Relaxed structures from a DFT study of these cases:
- the reaction Hf(CH3COO)2* + F* + CH3COOH(g) → Hf(CH3COO)3* + HF(g) at a top Hf atom (originally bonded to 6 F; already out on the surface, 6.3 Å from its lattice site) on fluorinated monoclinic HfO2(-111), with 18.3 F per nm²
- the reaction Hf(CH3COO)3* + F* → Hf vacancy + HfF(CH3COO)3(g) at a top Hf atom (originally bonded to 6 F; already out on the surface, 6.3 Å from its lattice site) on fluorinated monoclinic HfO2(-111), with 18.3 F per nm²
- the reaction Hf* + 4 F* → Hf vacancy + HfF4(g) at a top Hf atom (originally bonded to 6 F; already out on the surface, 6.3 Å from its lattice site) on fluorinated monoclinic HfO2(-111), with 18.3 F per nm²
- the reaction Hf* + 4 F* + 3 CH3COOH(g) → Hf vacancy + HfF(CH3COO)3(g) + 3 HF(g) at a top Hf atom (originally bonded to 6 F; already out on the surface, 6.3 Å from its lattice site) on fluorinated monoclinic HfO2(-111), with 18.3 F per nm²
- a top Hf atom (originally bonded to 6 F; already out on the surface, 6.3 Å from its lattice site) carrying 2 CH3COO (the surface has 2 F fewer) on fluorinated monoclinic HfO2(-111), with 18.3 F per nm²
- a top Hf atom (originally bonded to 6 F; already out on the surface, 6.3 Å from its lattice site) carrying 3 CH3COO (the surface has 3 F fewer) on fluorinated monoclinic HfO2(-111), with 18.3 F per nm²

They can include metastable forms and reference structures, such as a clean host or a free molecule. Learned potentials proposed many of the starting structures, and made any amorphous part.

A slab (C6F45H9Hf36O54), relaxed in r2SCAN+rVV10 with the first 48 atoms held:
150
Lattice="11.8704 0 0 -4.9449 11.0328 0 0 0 30" pbc="T T F"
F 9.338 1.95 6.002
F 3.736 5.632 6
F -1.868 9.308 6
F 6.496 1.331 6.55
F 0.893 5.012 6.549
F 7.156 8.689 6.55
F 2.478 2.904 6.79
F 8.741 6.584 6.793
F 3.136 10.257 6.793
F -0.059 2.375 6.91
F 6.208 6.051 6.912
F 0.603 9.726 6.913
F 7.902 3.656 7.112
F 2.297 7.333 7.113
F -3.308 11.009 7.113
F 10.588 0.273 7.436
F 4.982 3.952 7.436
F -0.624 7.63 7.437
O 4.238 0.622 7.831
Hf 9.644 2.478 7.787
O -1.368 4.301 7.831
Hf 4.039 6.155 7.787
O 4.898 7.978 7.832
Hf -1.566 9.832 7.787
Hf 6.326 0.195 8.047
Hf 0.721 3.875 8.045
Hf 6.986 7.552 8.046
Hf 3.796 2.488 8.232
Hf -1.809 6.166 8.234
Hf 4.457 9.844 8.233
F 8.348 0.873 8.5
F 2.743 4.551 8.499
F -2.862 8.229 8.502
Hf 0.484 0.349 8.714
Hf 6.749 4.027 8.713
Hf 1.143 7.705 8.713
F 1.806 2.053 8.871
O 5.873 2.157 8.941
F 8.072 5.729 8.873
O 0.267 5.835 8.941
F 2.467 9.407 8.875
O 6.533 9.512 8.942
O -0.677 2.062 9.205
O 5.588 5.74 9.205
O -0.017 9.419 9.206
O 8.494 3.226 9.455
O 2.889 6.904 9.455
O -2.716 10.583 9.456
O 3.801 2.903 10.186
O -1.805 6.56 10.172
O 4.477 10.296 10.164
O 6.614 0.215 10.516
O 1.001 3.872 10.513
O 7.263 7.528 10.508
O 0.214 0.269 10.801
O 6.483 3.937 10.799
O 0.877 7.614 10.818
Hf 5.491 1.992 11.13
Hf -0.114 5.663 11.119
Hf 6.153 9.328 11.097
O 4.209 0.424 11.245
O 4.864 7.771 11.229
Hf -0.265 2.307 11.258
O -1.39 4.083 11.311
Hf 5.969 5.985 11.318
Hf 0.374 9.679 11.312
Hf 8.534 3.475 11.461
O 4.023 5.359 11.549
Hf 2.933 7.159 11.49
O -1.572 9.047 11.543
Hf -2.676 10.849 11.502
O 9.667 1.699 11.599
Hf 8.365 0.124 11.737
Hf -2.841 7.472 11.736
Hf 2.772 3.767 11.789
O 2.44 9.209 12.005
O 1.734 1.846 12.064
O 8.017 5.468 12.069
O 7.285 1.958 12.348
O 1.648 5.595 12.345
O -3.96 9.277 12.289
O -1.171 6.543 12.629
O 5.075 10.173 12.625
O 4.47 2.865 12.673
F -0.205 2.628 13.333
O 0.473 10.022 13.349
O 5.962 6.317 13.369
F 8.874 3.648 13.64
O 3.272 7.362 13.582
O -2.262 11.03 13.577
O -3.255 7.341 13.826
O 8.031 0.009 13.89
O 2.374 3.653 13.931
F 0.771 7.493 14.047
O 0.167 0.077 14.095
Hf 2.165 9.122 14.104
Hf 1.46 1.637 14.215
Hf 7.613 5.442 14.152
O 6.525 3.731 14.401
F -0.012 5.19 14.437
F 5.59 1.331 14.492
Hf 1.988 5.655 14.531
F 6.186 8.683 14.489
Hf -3.571 9.363 14.52
Hf 5.201 10.745 14.591
Hf 7.705 2.009 14.656
Hf 4.533 3.379 14.715
Hf -1.264 6.922 14.657
O -1.539 8.905 14.848
O 4.002 5.276 15.016
Hf -0.698 10.714 15.032
O 9.686 1.56 15.111
Hf 4.82 7.107 15.112
F 3.3 1.751 15.265
F 3.942 9.193 15.32
F 9.303 5.54 15.403
F 1.083 9.652 15.716
F 0.404 2.163 15.835
F 6.614 6.161 15.759
F 2.529 7.262 15.798
F -2.968 10.884 15.849
F 8.451 3.301 16.223
F 8.05 8.439 16.192
O 7.139 1.02 16.361
O 1.633 4.86 16.431
F -0.348 6.963 16.366
O 5.954 10.427 16.527
F 5.006 3.096 16.554
O -0.451 4.238 16.857
F -0.619 10.998 16.915
Hf 10.276 2.526 16.981
F 4.893 7.464 16.979
C 0.667 4.691 17.235
C 7.656 0.788 17.513
C 6.473 10.837 17.616
O 8.836 1.09 17.782
O 11.393 1.027 17.935
H 1.532 10.186 18.144
H -3.7 9.798 18.24
H 6.681 8.877 18.398
C 6.804 0.12 18.529
C 7.117 9.864 18.529
H 5.895 0.708 18.657
F 9.83 3.265 18.68
C 0.873 5.055 18.662
H 0.766 6.143 18.713
H 1.887 4.809 18.972
H 0.121 4.595 19.297
H 7.345 0.011 19.463
H 7.057 10.219 19.554

A slab (C6F45H9Hf36O54), relaxed in r2SCAN+rVV10 with the first 48 atoms held:
150
Lattice="11.8704 0 0 -4.9449 11.0328 0 0 0 30" pbc="T T F"
F 9.338 1.95 6.002
F 3.736 5.632 6
F -1.868 9.308 6
F 6.496 1.331 6.55
F 0.893 5.012 6.549
F 7.156 8.689 6.55
F 2.478 2.904 6.79
F 8.741 6.584 6.793
F 3.136 10.257 6.793
F -0.059 2.375 6.91
F 6.208 6.051 6.912
F 0.603 9.726 6.913
F 7.902 3.656 7.112
F 2.297 7.333 7.113
F -3.308 11.009 7.113
F 10.588 0.273 7.436
F 4.982 3.952 7.436
F -0.624 7.63 7.437
O 4.238 0.622 7.831
Hf 9.644 2.478 7.787
O -1.368 4.301 7.831
Hf 4.039 6.155 7.787
O 4.898 7.978 7.832
Hf -1.566 9.832 7.787
Hf 6.326 0.195 8.047
Hf 0.721 3.875 8.045
Hf 6.986 7.552 8.046
Hf 3.796 2.488 8.232
Hf -1.809 6.166 8.234
Hf 4.457 9.844 8.233
F 8.348 0.873 8.5
F 2.743 4.551 8.499
F -2.862 8.229 8.502
Hf 0.484 0.349 8.714
Hf 6.749 4.027 8.713
Hf 1.143 7.705 8.713
F 1.806 2.053 8.871
O 5.873 2.157 8.941
F 8.072 5.729 8.873
O 0.267 5.835 8.941
F 2.467 9.407 8.875
O 6.533 9.512 8.942
O -0.677 2.062 9.205
O 5.588 5.74 9.205
O -0.017 9.419 9.206
O 8.494 3.226 9.455
O 2.889 6.904 9.455
O -2.716 10.583 9.456
O 3.792 2.91 10.193
O -1.801 6.549 10.172
O 4.48 10.301 10.159
O 6.599 0.235 10.503
O 1.001 3.85 10.516
O 7.273 7.53 10.485
O 0.216 0.265 10.8
O 6.482 3.937 10.799
O 0.868 7.608 10.815
Hf 5.468 2.004 11.128
Hf -0.073 5.649 11.108
Hf 6.151 9.317 11.079
O 4.871 7.768 11.186
O 4.2 0.423 11.259
Hf -0.272 2.299 11.259
O -1.381 4.082 11.332
Hf 5.964 5.987 11.308
Hf 0.368 9.677 11.305
Hf 8.537 3.483 11.455
Hf 2.928 7.152 11.521
O -1.582 9.036 11.54
Hf -2.68 10.836 11.499
O 9.652 1.701 11.574
O 4.039 5.359 11.564
Hf 8.346 0.129 11.709
Hf -2.856 7.465 11.711
Hf 2.756 3.793 11.827
O 2.408 9.235 11.957
O 1.739 1.821 12.089
O 8.015 5.476 12.062
O 1.668 5.589 12.317
O -3.976 9.265 12.293
O 7.277 1.967 12.35
O -1.165 6.542 12.611
O 5.085 10.183 12.611
O 4.451 2.865 12.689
F -0.238 2.517 13.339
O 5.985 6.351 13.367
O 0.447 9.997 13.354
O 3.426 7.571 13.534
F 8.856 3.669 13.638
O -2.263 10.966 13.596
O 8.016 0 13.846
O -3.226 7.336 13.811
F 0.849 7.44 13.949
O 2.307 3.603 13.96
Hf 2.18 9.13 14.079
O 0.181 0.027 14.163
Hf 1.469 1.602 14.21
Hf 7.608 5.447 14.156
F -0.087 4.988 14.305
O 6.497 3.738 14.373
F 5.583 1.308 14.499
Hf -3.546 9.324 14.525
Hf 5.182 10.696 14.547
Hf 7.658 2.012 14.609
Hf -1.194 6.864 14.568
F 6.169 8.709 14.56
Hf 4.499 3.375 14.717
O 3.948 5.269 14.925
Hf 1.81 5.498 14.887
O -1.494 8.812 14.944
O 9.663 1.555 14.976
Hf -0.69 10.663 15.049
Hf 4.781 7.086 15.066
F 3.3 1.715 15.268
F 9.316 5.601 15.42
F 3.903 9.274 15.409
F 1.08 9.575 15.718
F 0.345 2.171 15.85
F 6.592 6.117 15.76
F 2.616 7.193 15.79
F -2.91 10.818 15.881
F 0.144 6.602 16.072
F 8.444 3.227 16.173
F 8.012 8.436 16.211
O 7.176 0.951 16.335
F 5.039 3.094 16.541
F 1.844 4.496 16.48
O 5.895 10.852 16.601
Hf 10.299 2.25 16.821
F 4.937 7.529 16.928
F -0.562 10.998 16.923
O -0.876 4.218 16.973
C 7.627 0.815 17.52
O 8.808 1.123 17.823
C 6.447 10.982 17.76
C -1.498 4.452 18.077
H -2.267 6.394 18.145
O -0.412 1.118 18.232
H 6.429 8.911 18.21
H -3.863 9.69 18.237
H 1.433 10.312 18.243
H -0.544 6.294 18.503
C 6.955 9.816 18.506
C 6.735 0.258 18.564
H 5.847 0.888 18.629
O 9.755 3.475 18.586
C -1.503 5.809 18.668
H 7.255 0.201 19.514
H 6.887 10.014 19.574
H -1.764 5.763 19.722
